Calculated properties

- Zr3InB (space group Pm-3m): DFT-PBEsol bulk modulus 122 GPa
- Hf<sub>2</sub>Ge<sub>3</sub>SiN<sub>8</sub> (space group Cm), indium on the germanium site (In<sub>Ge</sub>) (3-fold site), substitution level 1/6: r²SCAN-L net spin magnetization integrated over the cell 0.938 Bohr magnetons, highest spin moment of any atom 0.109 Bohr magnetons
- Ca<sub>2</sub>Pd<sub>3</sub>AuGa<sub>4</sub> (space group C222): HSE12s density of electronic states g(E) within roughly 0.4 eV on either side of the Fermi level 0.422 states/eV per atom
- Sc4AuGa3 (space group P4/mmm), (110) surface, 11.8 Å film: SOGGA (remark: doubtful: it includes the strain energy of another functional's geometry) surface formation energy 1.4 J/m²
- CsZnBr<sub>3</sub> (110) (space group C2/m), 7.7 Å thin film: DFT-r2SCAN surface formation energy 0.1 J/m²
- MgLaGa<sub>2</sub>Al (space group I-4m2): DFT-HSE06 density of electronic states g(E) within roughly 0.2 eV on either side of the Fermi level 0.403 states/eV per atom
- FeIrGa (space group P-62m), (10-10) surface, 16.4 Å film: DFT-PBEsol density of electronic states g(E) within roughly 0.2 eV on either side of the Fermi level 0.760 states/eV per atom, degree of spin polarisation around E<sub>F</sub> -24.58 %, highest spin moment of any atom 2.816 Bohr magnetons
- Sn3Ge5 (space group Pmm2), neutral Ge vacancy (site 3 of 3), 32-atom cell, Sn-rich: DFT-PBEsol E<sub>f</sub> 1.1 eV
- Y6S3Te2Se4 (space group P1): GW (G0W0 from r²SCAN) calculated band gap 2.9 eV
- MgCdTe<sub>2</sub> (110) (space group Pmc2<sub>1</sub>), 4.0 Å thin film: r²SCAN+D4 electron affinity 3.0 eV
- MgRh<sub>4</sub>NiIn<sub>2</sub> (space group P4/mmm), neutral vacant rhodium site (Va<sub>Rh</sub>), 32-atom host supercell, chemical potentials taken from the elemental phases: DFT-PBEsol E<sub>f</sub> 0.9 eV
- PtS<sub>2</sub> (space group Pbca), sheet, number of layers: 2: DFT (LDA) ionization potential (IP) 5.7 eV